We ran PET-MAD-S 1.6 (machine-learned potential) on Hf4ScGaN2 (space group P-6m2) (-1% uniaxial strain along [1-100]) and found that its elastic strain energy is 1.285 meV atom⁻¹ and its tension-positive uniaxial stress is -2.468 GPa.
When R-phase NiTi (space group #147) (-1% uniaxial strain along [0001]) is calculated with MACE-MPA-0 (machine-learned potential), the elastic strain energy is 0.412 meV atom⁻¹ and the tension-positive uniaxial stress is -0.980 GPa.
When Cu2CdSiTe4 (space group Ama2) (+2.25% shear strain between [100] and [010]) is calculated with PET-OMat-S (machine-learned potential), the elastic strain energy is 0.640 meV atom⁻¹ and the shear stress is 0.312 GPa.
We ran r2SCAN+rVV10 on TiCl2 (space group #42) (+1% biaxial strain in the (010) plane, other dimensions held) and found that its elastic strain energy is 1.784 meV atom⁻¹ and its avg. in-plane stress (+ = tension) is 1.725 GPa.
We ran PET-OMAD-S (machine-learned potential) on Ag7Ge (space group #225) (+1% biaxial strain in the (001) plane) and found that its elastic strain energy is 0.816 meV atom⁻¹ and its avg. in-plane stress (+ = tension) is 0.775 GPa.
We ran PET-OMat-S (machine-learned potential) on WRu2Ni3Al4 (space group P4mm) (+3% uniaxial strain along [110], other dimensions held) and found that its elastic strain energy is 10.84 meV atom⁻¹ and its tension-positive uniaxial stress is 8.693 GPa.
We ran SevenNet-l3i5 (machine-learned potential) on Hf5Os4Co (space group #123) (+3% biaxial strain in the (001) plane, other dimensions held) and found that its elastic strain energy is 38.07 meV atom⁻¹ and its avg. in-plane stress (+ = tension) is 11.13 GPa.
When YSi2 (space group #191) (+2% uniaxial strain along [0001]) is calculated with HSE06 (remark: doubtful), the elastic strain energy is 2.308 meV atom⁻¹.